hybrid DFT (HSE06) run on ordered Zr0.4Ti0.6C [#71], (001) surface, d_slab = 7.9 Å finished: theoretical Eg = 0.00 eV
hybrid DFT (HSE06) run on Pd2TeSe6 [#162], (0001) surface, d_slab = 4.8 Å finished: theoretical Eg = 0.83 eV
rVV10 run on CdI2-type VBr2 (remark: not the ground state) finished: average volume per atom = 25.8 Å^3/atom
DFT-LDA run on PdAl3 intermetallic [#62], (100) surface, d_slab = 6.7 Å (remark: doubtful: it includes the strain energy of another functional's geometry) finished: surface energy γ = 1.35 J/m²
vdW-DF3-opt1 run on Ag8Cu intermetallic [#2], (001) surface, d_slab = 18.3 Å finished: vacuum work function = 4.43 eV
DD-r²SCANH run on SrHfO3 (strontium hafnium oxide) [#63], substitutional magnesium on the strontium site (4-fold site), substituted fraction x = 1/8 finished: theoretical largest energy gap near the Fermi level = 6.827 eV, theoretical gap between the highest occupied and lowest unoccupied levels = 6.827 eV [expt.: undoped SrHfO3 (cubic perovskite, Pm-3m): band gap 6.1 eV]
DFT (PBEsol) run on Cu2C3S3 [#2], substitutional boron on the carbon site (site 3 of 3), substituted fraction x = 1/12 finished: DOS within ~0.4 eV of EF = 0.246 states/eV per atom
DFT (r2SCAN) run on Pt4AuSn [P21/m], Al substituting for Pt (next to 1 Au, 10 Pt and 1 Sn), 1 in 16 finished: DOS within ~0.4 eV of EF = 0.427 states/eV per atom
hybrid DFT (HSE06) run on ordered Rb0.5K0.5CaSb [#99] (remark: doubtful) finished: electron band mass = 0.24 m_e
hybrid DFT (HSE06) run on RhCo4 intermetallic [#139] finished: DOS within ~0.2 eV of EF = 0.420 states/eV per atom, spin polarization ratio near the Fermi energy = -44.41 %, largest local spin magnetic moment μ_spin = 2.120 μ_B
hybrid DFT (HSE06) run on VTc [Pm-3m], (110) surface, 10.6 Å film (remark: doubtful: it includes the strain energy of another functional's geometry) finished: surface energy γ = 3.44 J/m²
hybrid DFT (HSE06) run on TaNbMoMn intermetallic [#216], (110) surface, d_slab = 11.0 Å finished: DOS within ~0.2 eV of EF = 0.469 states/eV per atom, spin polarization ratio near the Fermi energy = -29.87 %, largest local spin magnetic moment μ_spin = 4.050 μ_B